DFT results

Q: What does r²SCAN ΔSCF on r²SCAN+rVV10 geometries give for a surface Hf atom (bonded to 6 O, and to F of the adsorbate; 1.2 Å below the adsorbate-free surface's top heavy atom) beside reacted XeF2 (split into Xe (on Hf) and 2 × F (on Hf)) on HfO$_{2}$(001) (monoclinic, clean surface) (θ = 0.95 nm⁻²) (remark: its lab check passed, but had no case like this; the surface is metastable, as it has a lower form; other products may be lower; less sure for a transition metal in a compound)?
A: The Hf 4f7/2 CLS relative to the substrate component is -0.01 eV, the initial-state contribution to the Hf 4f7/2 core-level shift relative to the substrate peak is -0.21 eV and the Hf 4f7/2 final-state shift vs. the substrate line is 0.20 eV.